Calculated properties

r²SCAN run on orthorhombic Mn2ScB4 (No. 71) finished: ε_1 at 633 nm = 0.59, imaginary permittivity ε″ at 633 nm = 24
r²SCAN run on cubic NbZrSr2O6 (No. 225) finished: zirconium 4d occupation number per atom = 2.0, occupied Zr 4d band centre relative to E_F = -6.30 eV, niobium 4d occupation number per atom = 2.8, occupied Nb 4d band centre relative to E_F = -6.27 eV, oxygen 2p occupation number per atom = 5.0, occupied O 2p band centre relative to E_F = -5.95 eV
r2SCAN+U run on orthorhombic FeKCl3 (No. 62) finished: average Bader volume per K atom = 20.4 Å^3, average Bader volume per Fe atom = 11.3 Å^3, average Bader volume per Cl atom = 29.3 Å^3
r²SCAN run on cubic SnPtV6 (No. 200) finished: calculated energy band gap = 0.0 eV
r²SCAN run on YVCo2Sb2 (Pmn21) finished: Y-site V_zz = -2.62 ×10²¹ V/m², yttrium electric field gradient (EFG) asymmetry parameter = 0.34, V-site V_zz = -1.25 ×10²¹ V/m², vanadium electric field gradient (EFG) asymmetry parameter = 0.31, V quadrupolar coupling constant C_Q (absolute value) = 1.57 MHz, highest NQR transition frequency for V = 0.333 MHz
r²SCAN run on rhombohedral TiHf3Sc3N8 (No. 166) finished: distance between the nearest titanium and nitrogen atoms = 2.09 Å, distance between the nearest hafnium and nitrogen atoms = 2.21 Å, distance between the nearest scandium and nitrogen atoms = 2.24 Å
r²SCAN run on tetragonal Ir2USi2 (No. 129) finished: average Bader volume per U atom = 19.3 Å^3, average Bader volume per Ir atom = 22.0 Å^3, average Bader volume per Si atom = 10.2 Å^3
r2SCAN+rVV10 run on Fr2NiPo2 (Immm) finished: average volume per atom = 40 Å³/atom
r²SCAN run on tetragonal Zn2CuV (No. 123) finished: reflectance dip wavelength = 720 nm, dip reflectivity R_dip = 53 %
r2SCAN+U shifted to the HSE06 gap run on triclinic V4Si4O13 (No. 2) finished: calculated absorption edge offset above E_g = 0.06 eV, E_onset (direct absorption, α = 10/μm) = 1.15 eV, ideal solar conversion efficiency of a 0.5 micron thick PV cell without phonon-assisted absorption = 25.8 %
r²SCAN run on Nb6MoSn (Pm-3) finished: absorption cross section per unit volume of a small sphere in water from 400 to 700 nm = 12 μm²/μm³, absorption cross section per unit volume of a small sphere in water from 700 to 1350 nm = 2.8 μm²/μm³
r²SCAN run on ZrZn22 (Fd-3m) finished: absorption cross section per unit volume of a small sphere in water from 400 to 700 nm = 7.0 μm²/μm³, absorption cross section per unit volume of a small sphere in water from 700 to 1350 nm = 2.3 μm²/μm³
r2SCAN+rVV10 run on triclinic H3OBF4 (No. 2) finished: hydrogen 1s occupation number per atom = 0.4, hydrogen 1s band centre (filled states only, valence band top at zero) = -6.78 eV, boron 2p occupation number per atom = 0.8, boron 2p band centre (filled states only, valence band top at zero) = -4.03 eV, oxygen 2p occupation number per atom = 4.9, oxygen 2p band centre (filled states only, valence band top at zero) = -4.35 eV
r²SCAN run on Na2Si2O5 (Pbcn) finished: calculated energy band gap = 5.2 eV
r²SCAN run on trigonal Ga7Y2 (No. 164) finished: average volume per atom = 19 Å³/atom
r2SCAN+rVV10 run on monoclinic C6H6BrClKNO3S (No. 14) finished: distance between the nearest nitrogen and bromine atoms = 1.92 Å, distance between the nearest potassium and oxygen atoms = 2.68 Å
r²SCAN run on monoclinic Ir4Mg7Ca3 (No. 12) finished: spectral width of the hyperbolic regime = 0.00 eV, mean imaginary part of the interband dielectric function from 800 to 2500 nm = 41
r²SCAN run on orthorhombic SmAlO3 (samarium monoaluminate) (No. 62) finished: compression modulus = 200 GPa [expt.: bulk modulus = 198 GPa (perovskite, isotropic aggregate)]
r²SCAN run on rhombohedral GaCu3Ti4 (No. 166) (remark: elastically unstable) finished: density = 6.38 g/cm³
r²SCAN run on tetragonal NiFeZrSc (No. 99) finished: Zr quadrupolar coupling constant C_Q (absolute value) = 11.2 MHz, highest NQR transition frequency for Zr = 3.35 MHz, Fe-site V_zz = 0.85 ×10²¹ V/m², iron electric field gradient (EFG) asymmetry parameter = 0.00, Ni-site V_zz = -1.25 ×10²¹ V/m², nickel electric field gradient (EFG) asymmetry parameter = 0.00
r2SCAN+U shifted to the HSE06 gap run on tetragonal CoNb2O6 (cobalt(II) niobate) (No. 136) finished: RI at 589 nm (polarization ⊥ c) = 2.49, n (E ∥ c, λ = 589 nm) = 2.55
HSE06 run on orthorhombic Pd3CeRb2S6 (No. 69) finished: calculated energy band gap = 1.8 eV
r²SCAN run on orthorhombic Ga2InSc6 (No. 71) finished: average Bader volume per Sc atom = 16.2 Å^3, average Bader volume per In atom = 42.3 Å^3, average Bader volume per Ga atom = 30.1 Å^3
r²SCAN run on MnPdSi (Pnma) finished: distance between the nearest palladium and silicon atoms = 2.35 Å, distance between the nearest manganese and silicon atoms = 2.58 Å